Calculated properties

Task: estimate the r2SCAN+rVV10 result for a-Si26.3Ca14.8O41.8N17.1 (remark: a learned potential made the glass).
Answer: c_v (harmonic, 500 K) 0.911 J/(g K) and c_v (harmonic, 600 K) 0.962 J/(g K)